Within transition-state theory on rev-vdW-DF2//r2SCAN+rVV10, tris(methylcyclopentadienyl)yttrium adsorbed on a full inhibitor layer of butanethiol (bound by BuSH + OH* → C4H9S* + H2O; 3.3 per nm²), less one molecule per cell, on amorphous HfO₂ surface bearing 6.7 OH groups per nm² (1.19 nm² supercell) (remark: not checked against measurements; one patch of a glass that a learned potential made; with estimated vibrations) is found to have an Arrhenius activation energy for molecular desorption (250 °C) of 1.20 eV, a lg(k_des/s⁻¹), molecular desorption, T = 150 °C of 5.5, a lg(k_des/s⁻¹), molecular desorption, T = 250 °C of 8.2 and a lg(k_des/s⁻¹), molecular desorption, T = 350 °C of 10.1.